Simulation summary

According to transition-state theory on HSE06-D3(BJ)//r²SCAN+rVV10 with a ωB97M-V cluster correction, the etch step (*O)Si(OH)3 + H2O(g) → *OH + Si(OH)4(g) (H2O breaking the last Si-O back bond; once the site has reacted with 2 H2O) on a-SiO2 (4.1 OH/nm²) (reaction site: Si, initial bonds to O: 1.61, 1.61, 1.63 and 1.65 Å, bond broken: 1.63 Å, cell area: 1.45 nm²) (remark: r2SCAN+rVV10 missed its lab check on barriers; one patch of a glass that a learned potential made; one site of one small amorphous model; the surface is metastable, as it has a lower form) has a log base 10 of the number of barrier crossings per second per open site from the gas at 250 °C and 1 Torr of -7.7, a log base 10 of the number of barrier crossings per second per open site from the gas at 600 °C and 1 Torr of -3.7, a log10 k (k in s⁻¹, reaction from the adsorbed state, 25 °C) of -15.2, a log10 k (k in s⁻¹, reaction from the adsorbed state, 250 °C) of -3.7 and a log10 k (k in s⁻¹, reaction from the adsorbed state, 600 °C) of 2.4.